Computed values

Task: estimate the Boltzmann equation in r2SCAN+U result for Ti2V4O9 in P-3c1 (remark: without scattering by spins).
Answer: ratio of the best direction's lattice thermal conductivity to the worst's at 300 K by the Boltzmann equation in r2SCAN+U 1.09, lattice thermal conductivity in its worst direction at 300 K by the Boltzmann equation in r2SCAN+U 14.14 W/(m K) and mean lattice thermal conductivity at 300 K by the Boltzmann equation in r2SCAN+U 15.04 W/(m K)

Task: estimate the strained cells' levels (r2SCAN, without spin-orbit coupling) result for magnesium orthovanadate (Mg3V2O8) in R-3m.
Answer: electrons' deformation potential 0.7 eV